DFT results

Crystal & System & Functional & Remark & Result \\
\hline
thermal ALD of Al3Ta on Al-terminated Al3Ta(110) from Ta((CH3)3CN)(N(CH3)2)3, then Al(CH3CH(CH2)CH3)3 & doses: 10 Pa for 2 s then 100 Pa for 10 s, with 5 s purges & a mean-field microkinetic model on rev-vdW-DF2 (worse than guessing on published processes) & this model missed its lab check; growth from the precursor alone may be false; the model has no sink for the precursor's carbon, so any that stays limits growth; saturation is unsure, as dense layers rebuild the surface; no growth of Al3Ta, with solid AlN favoured; that may be false, as this functional puts deposition too far uphill; the co-reactant alone keeps depositing its own metal; not yet steady & net Al growth per cycle at 100 °C 0.035 atoms/nm²; net Ta growth per cycle at 100 °C 0.00 atoms/nm² \\
thermal ALD of RuAl on Al-terminated RuAl(100) from RuCl4, then Al(CH3)3, then H2 & doses: 10 Pa for 2 s then 100 Pa for 10 s then 100 Pa for 10 s, with 5 s purges & a mean-field microkinetic model on rev-vdW-DF2 (worse than guessing on published processes) & this model missed its lab check; growth from the precursor alone may be false; saturation is unsure, as dense layers rebuild the surface; no growth of RuAl, with solid C favoured; that may be false, as this functional puts deposition too far uphill & net Al growth per cycle at 100 °C 0.00 atoms/nm²; net Ru growth per cycle at 100 °C 0.00 atoms/nm² \\
thermal ABC-type ALD of Al$_{3}$Ti (A = Ti(C$_{6}$H$_{6}$)$_{2}$, B = Al(CH$_{3}$)$_{2}$Cl, C = H$_{2}$) on Al-terminated Al$_{3}$Ti(110) & doses: 10 Pa for 2 s then 100 Pa for 10 s then 100 Pa for 10 s, with 5 s purges & a mean-field microkinetic model on r2SCAN+rVV10//rev-vdW-DF2 (worse than guessing on published processes) & this model missed its lab check; the model has no sink for the precursor's carbon, so any that stays limits growth; no growth of Al3Ti, with solid TiC favoured; that may be false, as this functional puts deposition too far uphill; the lack of growth may be false, as a ligand can't leave in the model & net Al growth per cycle at 100 °C 0.00 atoms/nm²; net Ti growth per cycle at 100 °C 0.00 atoms/nm²; net Al growth per cycle at 200 °C 0.00 atoms/nm²; net Ti growth per cycle at 200 °C 0.00 atoms/nm² \\
thermal ALD of TiAl on Al-terminated γ-TiAl(110) from Ti(CH3)Cl3, then AlCl3, then H2 & doses: 10 Pa for 2 s then 100 Pa for 10 s then 100 Pa for 10 s, with 5 s purges & a mean-field microkinetic model on r2SCAN+rVV10//rev-vdW-DF2 (worse than guessing on published processes) & this model missed its lab check; growth from the precursor alone may be false; the model has no sink for the precursor's carbon, so any that stays limits growth; saturation is unsure, as dense layers rebuild the surface; the slab's lower magnetic state isn't used; no growth of TiAl, with solid TiC favoured; that may be false, as this functional puts deposition too far uphill; the precursor alone deposits more if its residues can form a compound; not yet steady & net Al growth per cycle at 300 °C -0.068 atoms/nm²; net Ti growth per cycle at 300 °C 0.00 atoms/nm² \\